HSE06 on r2SCAN geometries gives a Ga atom (bonded to 4 O; to 5 O without the defect; 3.14 Å from the defect) at interstitial H (charge +1; as a hydroxyl; nearest metals Ga at 2.4 Å, Ga at 2.5 Å, Ga at 2.7 Å, Ga at 3.1 Å and Ga at 3.4 Å) in amorphous Ga-Zn-O with Ga:Zn = 5:1 (remark: such values missed their lab check; a learned potential made the glass; includes a lasting rearrangement of the glass) a gallium-71 quadrupolar coupling C_Q of 34.1 MHz.
LAK on r2SCAN geometries predicts that a Ga atom (bonded to 5 O; 3.88 Å from the defect) at an O vacancy holding one H (charge +1; as H on metal; the missing O was bonded to 3 Ga; nearest metals Ga at 1.6 Å, Ga at 2.8 Å, Ga at 3.0 Å, Ga at 3.1 Å and Ga at 3.3 Å) in amorphous Ga2O3 (remark: such values missed their lab check; a learned potential made the glass) has a gallium-71 quadrupolar coupling C_Q of -7.3 MHz.
LAK on r2SCAN geometries predicts that a Ga atom (bonded to 6 O; to 5 O without the defect; 3.58 Å from the defect) at interstitial H (charge -1; as a hydroxyl; nearest metals Ga at 2.3 Å, Ga at 2.5 Å, Ga at 2.6 Å, Ga at 2.7 Å and Ga at 2.7 Å) in amorphous In-Ga oxide (In:Ga = 1:5) (remark: such values missed their lab check; a learned potential made the glass; metals trap two of the electrons, and in HSE06 such forms are almost never as stable as charge +1; includes a lasting rearrangement of the glass) has a gallium-71 quadrupolar coupling C_Q of -10.0 MHz.
r²SCAN gives a Ga atom (bonded to 4 O; 3.33 Å from the defect) at interstitial H (charge -1; as a hydroxyl; nearest metals Ga at 2.4 Å, Zn at 2.5 Å, Zn at 3.1 Å, Ga at 3.1 Å and Zn at 3.2 Å) in amorphous Ga-Zn-O with Ga:Zn = 2:1 (remark: such values missed their lab check; a learned potential made the glass; it may ionize in a larger cell; metals trap two of the electrons) a gallium-71 quadrupolar coupling C_Q of 29.2 MHz and an asymmetry parameter of the nuclear quadrupole interaction of 0.66.
r²SCAN gives a Ga atom (bonded to 4 O; 3.51 Å from the defect) at interstitial H (charge +1; as a hydroxyl; nearest metals Ga at 2.3 Å, In at 2.7 Å, Ga at 3.1 Å, In at 3.3 Å and Ga at 3.3 Å) in amorphous In-Ga-O with In:Ga = 1:2 (remark: such values missed their lab check; a learned potential made the glass) a gallium-71 quadrupolar coupling C_Q of -11.3 MHz and an asymmetry parameter of the nuclear quadrupole interaction of 0.29.